First-principles data

| Compound | Space group | Theory | Result | experiment |
|---|---|---|---|---|
| Ba₃FeNb₂O₉ | C2/m | HSE | computed lowest direct bandgap 2.09 eV | - |
| LaPuH₂Cl₄ | P-6m2 | HSE | computed lowest direct bandgap 3.44 eV | - |
| BaSe2S | P-421m | r2SCAN+rVV10 | computed lowest direct bandgap 1.38 eV | - |
| TlLa₅S₈ | I-4 | HSE | computed lowest direct bandgap 2.55 eV; computed band-gap energy (incl. SOC) 2.12 eV; computed smallest direct gap including spin–orbit coupling (SOC) 2.52 eV | - |
| C2H2CuN3 | P-1 | HSE | computed lowest direct bandgap 3.76 eV; computed band-gap energy (incl. SOC) 3.60 eV | - |
| Ca₅Cu₂Rh₂O₁₂ | P1 | r2SCAN+U | computed lowest direct bandgap 0.47 eV | - |
| NaLi₂CeBr₆ | R3 | HSE | computed lowest direct bandgap 4.83 eV | - |
| KGaThBr₆ | P-31c | r2SCAN+rVV10 | computed lowest direct bandgap 3.49 eV; computed band-gap energy (incl. SOC) 3.38 eV | - |
| K₂Mg₃O₄ | C2/c | HSE | computed lowest direct bandgap 4.60 eV; computed band-gap energy (incl. SOC) 4.56 eV | - |
| KSr2UO5 | Immm | HSE | computed lowest direct bandgap 3.61 eV | - |
| alpha-RuP4 | P21/c | HSE | computed lowest direct bandgap 1.61 eV; computed band-gap energy (incl. SOC) 1.49 eV | band gap = 0.38 eV (r, CdP4 type, powder, 300 to 500 K, thermal gap, twice the resistivity activation energy, resistivity vs temperature) |
| Rb₃GePSe₇ | P-1 | HSE | computed lowest direct bandgap 2.50 eV; computed band-gap energy (incl. SOC) 2.48 eV | - |